AgHg$_{2}$BS$_{4}$ (Pmn2$_{1}$), Li at the Hg position | r2SCAN with HSE06 band edges | E(+/−) - E$_{VBM}$: 0.37 eV | E$_{CBM}$ - E(+/−): 1.27 eV
AgMg$_{2}$AlSe$_{4}$ (I$\bar{4}$2m), Mg-on-Al antisite defect, at the defect's most favorable μ limit | r2SCAN+rVV10 with HSE06 band edges (remark: further charges may be stable) | formation energy (E$_{F}$ = E$_{g}$/2): 0.45 eV
BaMgTe$_{2}$O$_{7}$ (Ama2), Te vacancy | DD-RSH-CAM | E(3+/2+) - E$_{VBM}$: 1.56 eV | E$_{CBM}$ - E(3+/2+): 3.74 eV | E(2+/+) - E$_{VBM}$: 1.58 eV | E$_{CBM}$ - E(2+/+): 3.72 eV | E(+/0) - E$_{VBM}$: 2.65 eV | E$_{CBM}$ - E(+/0): 2.65 eV
SrAg2TiS4 (I222), (010) surface, ending in 2 S over SrAg2Ti | r2SCAN | isotropic part of the surface stress tensor (positive for tension): 1.0 N/m